| compound | system | theory | mean bond length from B to the ligand's alcohol O [Å] | mean bond length from B to the ligand's carboxyl O [Å] | mean bond length from B to hydroxide [Å] | number of hydrogen bonds donated to the outer waters | number of hydrogen bonds accepted from the outer waters |
|---|---|---|---|---|---|---|---|
| [B(C4H4O6)(OH)2]- in aqueous media | tetrahedral, singlet, ligand bound by 1 alcohol O and 1 carboxyl O, protonated at alcohol O and carboxyl O; ligand, in any protonation state: L-tartrate | B3LYP-D4/C-PCM with 12 explicit outer waters | 1.484 | 1.547 | 1.442 | 3 | 7 |